Calculated properties

| Compound | Space group | System | Theory | Remark | Result | measured |
|---|---|---|---|---|---|---|
| RaSrSTe | Cm, monoclinic | - | DD-PBE0 | - | theoretical Eg 2.77 eV | - |
| TaMoCr2C2 | Pm, monoclinic | - | DFT-HSE06 | - | formation energy per atom 0.15 eV/atom | - |
| α-nitrogen (N) | - | -3.6% strain along [110], no Poisson relaxation | rev-vdW-DF2 | - | avg. NN distance rNN 1.111 Å; smallest first-neighbour distance of nitrogen 1.111 Å; maximum first-shell bond length around nitrogen 1.111 Å | - |
| SnPt2S4Se2 | P3m1, trigonal | - | rev-vdW-DF2 | - | strong-absorption onset (α = 10 μm⁻¹) 1.132 eV; R at 589 nm 45.74 %; RI at 589 nm 3.882; optical extinction coefficient at a wavelength of 589 nm 2.188; RI at 193 nm 1.761; optical extinction coefficient at a wavelength of 193 nm 2.243 | - |
| Hf4InSn | Cmmm | - | r2SCAN+rVV10 | doubtful: it includes the strain energy of another functional's geometry | formation energy per atom -0.28 eV/atom | - |
| Hf3NiRh2 | P4/mmm, tetragonal | - | DFT-HSE06 | - | DOS near EF (about ±0.2 eV) 0.494 states/eV per atom | - |
| BaZrSn2O7 | C2, monoclinic | - | mBJ | - | theoretical Eg 4.37 eV | - |
| CuC2N3 | Cmcm, orthorhombic | uniaxially strained by -2% along [001] | rev-vdW-DF2 | doubtful | mh* (harmonic average over directions) 1.026 m_0 | - |
| BaPbF6 | R-3 | - | rev-vdW-DF2 | doubtful | mh* (harmonic average over directions) 3.980 m_0 | - |
| LiCu3ZrTe4 | P-43m, cubic | - | DFT-HSE06 | - | theoretical Eg 2.17 eV | - |
| NbSe2 | Pa-3, cubic | - | GFN1-xTB (tight binding) | - | transverse elastic wave velocity in the polycrystal 1.817 km s⁻¹; elastic Debye temperature θD 226.2 K | NbSe2 (P63/mmc): Debye temperature = 210 K |
| VPt7Ge2 | I4/mmm, tetragonal | - | DFT-PBEsol | - | formation energy per atom -0.43 eV/atom | - |